First-principles data

* Nb(110) (clean surface), ordered monolayer of the phosphonic acid C18H39O3P (R-PO(OH)2 → RPO3H* + ½ H2, R = octadecyl), 4.34 molecules per nm², 1 per cell: rev-vdW-DF2 (remark: this kind of calculation missed its lab check; such tilts were far too large) angle between the chain axis and the surface normal 41 degrees
* Ir(111) (clean surface), ordered monolayer of the carboxylic acid C12H24O3 (R-COOH → RCOO* + ½ H2, R = 11-hydroxyundecyl), 3.93 molecules per nm², 1 per cell: rev-vdW-DF2 (remark: this kind of calculation missed its lab check; such tilts were far too large) angle between the chain axis and the surface normal 49 degrees
* Al(111) (clean surface), ordered monolayer of the alcohol C8H18O (R-OH → RO* + ½ H2, R = octyl), 4.84 molecules per nm², 1 per cell: rev-vdW-DF2 (remark: this kind of calculation missed its lab check; such tilts were far too large) angle between the chain axis and the surface normal 33 degrees
* clean (001) surface of monoclinic ZrO2, ordered monolayer of the alcohol C8H18O (R-OH → RO* + H*, R = octyl, H* on a surface anion), 3.73 molecules per nm², 1 per cell: rev-vdW-DF2 (remark: this kind of calculation missed its lab check; such tilts were far too large) angle between the chain axis and the surface normal 50 degrees
* pristine MgO(100), ordered monolayer of the phosphonic acid C8H19O3P (R-PO(OH)2 → RPO3H* + H*, R = octyl, H* on a surface anion), 3.79 molecules per nm², 1 per cell: rev-vdW-DF2 (remark: this kind of calculation missed its lab check; such tilts were far too large) angle between the chain axis and the surface normal 50 degrees
* Ag(111) (clean surface), ordered monolayer of the carboxylic acid C11H5F17O2 (R-COOH → RCOO* + ½ H2, R = 1H,1H,2H,2H-perfluorodecyl), 2.78 molecules per nm², 1 per cell: rev-vdW-DF2 (remark: this kind of calculation missed its lab check; such tilts were far too large) angle between the chain axis and the surface normal 48 degrees
* Ni(111) (clean surface), ordered monolayer of the alkyne C12H5F17 (R-C≡CH → RCC* + ½ H2, R = 1H,1H,2H,2H-perfluorodecyl), 3.21 molecules per nm², 1 per cell: rev-vdW-DF2 (remark: this kind of calculation missed its lab check; such tilts were far too large) angle between the chain axis and the surface normal 44 degrees
* Pt(111) (clean surface), ordered monolayer of the phosphonic acid C10H6F17O3P (R-PO(OH)2 → RPO3H* + ½ H2, R = 1H,1H,2H,2H-perfluorodecyl), 3.75 molecules per nm², 1 per cell: rev-vdW-DF2 (remark: this kind of calculation missed its lab check; such tilts were far too large) angle between the chain axis and the surface normal 30 degrees
* Re(0001) (clean surface), ordered monolayer of the phosphonic acid C4H11O3P (R-PO(OH)2 → RPO3H* + ½ H2, R = butyl), 5.08 molecules per nm², 1 per cell: rev-vdW-DF2 (remark: this kind of calculation missed its lab check; such tilts were far too large) angle between the chain axis and the surface normal 38 degrees
* pristine GaN(10-10), ordered monolayer of the thiol C10H5F17S (R-SH → RS* + H*, R = 1H,1H,2H,2H-perfluorodecyl, H* on a surface anion), 3.04 molecules per nm², 1 per cell: rev-vdW-DF2 (remark: this kind of calculation missed its lab check; such tilts were far too large) angle between the chain axis and the surface normal 42 degrees
* bare CoSi2(111), ending in a Si-Co-Si trilayer, ordered monolayer of the carboxylic acid C11H5F17O2 (R-COOH → RCOO* + ½ H2, R = 1H,1H,2H,2H-perfluorodecyl), 2.73 molecules per nm², 1 per cell: rev-vdW-DF2 (remark: this kind of calculation missed its lab check; such tilts were far too large) angle between the chain axis and the surface normal 37 degrees
* hexagonal 4H-SiC(0001) with one OH per top-layer Si, ordered monolayer of the silanetriol C6H3F5O3Si (O-H* + R-Si(OH)3 → O-Si(OH)2R* + H2O, R = pentafluorophenyl), 3.05 molecules per nm², 1 per cell: rev-vdW-DF2 (remark: this kind of calculation missed its lab check; on the hexagonally stacked one of this polytype's two terraces; such tilts were far too large; the silanes aren't cross-linked) angle between the chain axis and the surface normal 40 degrees
* Au(111) (clean surface), ordered monolayer of the carboxylic acid C8H8O2 (R-COOH → RCOO* + ½ H2, R = benzyl), 3.43 molecules per nm², 1 per cell: rev-vdW-DF2 (remark: this kind of calculation missed its lab check; such tilts were far too large; without the herringbone reconstruction) angle between the chain axis and the surface normal 72 degrees
* unpassivated (10-10) face of wurtzite ZnO, ordered monolayer of the carboxylic acid C7H5F9O2 (R-COOH → RCOO* + H*, R = 1H,1H,2H,2H-perfluorohexyl, H* on a surface anion), 2.98 molecules per nm², 1 per cell: rev-vdW-DF2 (remark: this kind of calculation missed its lab check; such tilts were far too large) angle between the chain axis and the surface normal 49 degrees
* bare monoclinic HfO2(001), ordered monolayer of the carboxylic acid C12H22O2 (R-COOH → RCOO* + H*, R = undec-10-enyl, H* on a surface anion), 3.79 molecules per nm², 1 per cell: rev-vdW-DF2 (remark: this kind of calculation missed its lab check; such tilts were far too large; includes a rearrangement of the surface) angle between the chain axis and the surface normal 48 degrees
* β-Si3N4(0001) with surface densities of 6.0 nm⁻² for OH and 6.0 nm⁻² for NH, ordered monolayer of the aminosilane C10H12F5NSi (O-H* + R-SiMe2(NMe2) → O-SiMe2R* + HNMe2, R = pentafluorophenyl), 2 molecules per nm², 1 per cell: rev-vdW-DF2 (remark: this kind of calculation missed its lab check; such tilts were far too large) angle between the chain axis and the surface normal 56 degrees
* bare NiAl(110), ordered monolayer of the alcohol C8H18O (R-OH → RO* + ½ H2, R = octyl), 4.33 molecules per nm², 1 per cell: rev-vdW-DF2 (remark: this kind of calculation missed its lab check; such tilts were far too large) angle between the chain axis and the surface normal 41 degrees
* Ti(0001) (clean surface), ordered monolayer of the amine C4H11N (R-NH2 → RNH2*, R = butyl), 4.49 molecules per nm², 1 per cell: rev-vdW-DF2 (remark: this kind of calculation missed its lab check; r2SCAN+rVV10's magnetism here may be an artefact; such tilts were far too large; without spin, though the layer may be magnetic) angle between the chain axis and the surface normal 24 degrees
* pristine TiN(100), ordered monolayer of the alcohol C18H38O (R-OH → RO* + ½ H2, R = octadecyl), 3.74 molecules per nm², 1 per cell: rev-vdW-DF2 (remark: this kind of calculation missed its lab check; such tilts were far too large) angle between the chain axis and the surface normal 48 degrees